Calculated properties

| crystal | space group | case | method | result |
|---|---|---|---|---|
| Ge6Se5Te | No. 12 | -0.5% uniaxial strain along [010] | DFT-r2SCAN | longest distance from Ge to its first shell of neighbours 3.170 Å; mean transverse strain 0.155 % |
| SnGe5 | No. 8 | at 2 GPa | DFT-r2SCAN | longest distance from Ge to its first shell of neighbours 2.605 Å |
| post-perovskite magnesium metagermanate | No. 63 | +2% biaxial strain in the (100) plane | DFT-r2SCAN | longest distance from Ge to its first shell of neighbours 1.940 Å; strain normal to the (100) plane -0.386 % |
| Sr3GeO | No. 62 | - | DFT-r2SCAN | longest distance from Ge to its first shell of neighbours 3.555 Å |
| TiSiGe | No. 38 | +1.5% biaxial strain in the (010) plane | DFT-r2SCAN | longest distance from Ge to its first shell of neighbours 3.311 Å; strain normal to the (010) plane -0.838 % |
| Y2WMoGe2C | Cm | +1.5% uniaxial strain along [001] | DFT-r2SCAN | longest distance from Ge to its first shell of neighbours 2.686 Å; mean transverse strain -0.427 % |
| YNiGe2 | No. 63 | +2% biaxial strain in the (010) plane | DFT-r2SCAN | longest distance from Ge to its first shell of neighbours 2.498 Å; strain normal to the (010) plane -2.180 % |
| MnP-type nickel germanide | - | - | DFT-r2SCAN | longest distance from Ge to its first shell of neighbours 2.487 Å |